LAK run on SbSeSn (Pmn2_1) finished: N(E) within ~0.2 eV of E_F = 0.383 states/eV per atom
LDA run on F6FeNO2 (Cmmm), pressure: 6 GPa finished: largest on-site spin moment = 2.233 μ_B
r²SCAN run on Ba2CoCu2O2S2 (I4/mmm) (remark: without LO-TO splitting) finished: highest optical phonon frequency at Γ = 462 cm^-1
PET-OMat-S (machine-learned potential) run on MgPb2Sn3Te6 (C2/m) finished: K_0 = 37 GPa
HSE run on monteponite (CdO), biaxially strained by +2.4% in the (001) plane, cell otherwise fixed (remark: doubtful) finished: computed direct band gap = 1.932 eV [lab value: unstrained CdO (Fm-3m): smallest direct gap 2.35 eV (295 K)]
WC run on Cu3Nb (P6_3/mmc) (remark: doubtful: it includes the strain energy of another functional's geometry) finished: enthalpy of formation = 0.15 eV atom⁻¹
SG4 run on R-Nb2O5 (C2/m), -1% uniaxial strain along [001] finished: computed energy gap = 2.19 eV [lab value: unstrained Nb2O5 (phase not stated): band gap 3.4 eV (approximate)]
TM run on Ru4Si3Zr (P4/mmm) finished: atomic volume = 13.5 A^3/atom
r²SCAN run on LiTa2NbO8 (C2) finished: mean high-frequency relative permittivity = 4.865, directionally averaged long-wavelength refractive index = 2.206
PBEsol+D3(BJ) run on BiKNa2 (Fm-3m) finished: Poisson's ratio ν_H in the Hill approximation = 0.190, speed of sound (longitudinal, polycrystalline) = 3.129 km s⁻¹, polycrystalline transverse sound velocity = 1.937 km s⁻¹, θ_D from elastic constants = 210.1 K
r²SCAN run on hcp Rh (P63/mmc) finished: N(E) within ~0.2 eV of E_F = 1.621 states/eV per atom, ⟨v_F⟩ = 4.164 10⁵ m/s, polycrystalline shear modulus in the Voigt-Reuss-Hill approximation = 109.0 GPa, Hill Young's modulus E_H = 289.4 GPa, elastic stiffness constant C11 = 458.8 GPa, elastic stiffness constant C12 = 176.2 GPa [lab value: Rh (Fm-3m): shear modulus 150 GPa (298 K), Young's modulus 379 GPa (293 K, low reliability)]
optB88-vdW run on L12 TaRh3 (Pm-3m), +6.75% shear strain between [110] and [001] finished: N(E) within ~0.2 eV of E_F = 0.584 states/eV per atom, ⟨v_F⟩ = 5.018 10⁵ m/s, ΔE vs. the undeformed cell = 39.52 meV atom⁻¹, shearing stress (τ) = 12.65 GPa
GGA-PBEsol run on GaLiMg2S4 (I-42m) finished: hole effective mass (harmonic mean over directions) = 0.702 mₑ, polycrystalline shear modulus in the Voigt-Reuss-Hill approximation = 19.20 GPa, Hill Young's modulus E_H = 51.20 GPa, elastic stiffness constant C11 = 66.81 GPa, elastic stiffness constant C12 = 39.69 GPa
HSE run on Cd2MgTe5Zn2 (R3m) (remark: without LO-TO splitting) finished: highest optical phonon frequency at Γ = 274 cm^-1
GGA-PBEsol run on Au2SbAsS4 (P1), -2% biaxial strain in the (010) plane finished: computed direct band gap = 1.139 eV
HSE06+D3(BJ) run on PtS2SnTe2 (P2/m), uniaxially strained by -3.6% along [100], zero transverse strain (remark: without LO-TO splitting) finished: highest optical phonon frequency at Γ = 326 cm^-1